HSE predicts that CdAg2GeTe4 in I-42m, tetragonal has a calculated direct band gap of 0.52 eV.
r2SCAN+rVV10 predicts that Hf3Te2 in I4/mmm, tetragonal has a current spin polarization P (majority minus minority) of 0.00 %, a vF (rms) of 4.92 10⁵ m/s, a smallest principal value of the plasma frequency tensor of 1.29 eV, a ρλ of 26.2 10⁻¹⁶ Ω m², a resistivity × electron MFP, best axis of 18.5 10⁻¹⁶ Ω m² and a resistivity times electron mean free path along the axis where the product is largest of 149.8 10⁻¹⁶ Ω m².
r²SCAN predicts that Sc6Sb5Te in P4/mmm, tetragonal has a B0 of 70 GPa.
r²SCAN gives H-phase AlTi2N a volume per atom of 13.1 Å³/atom.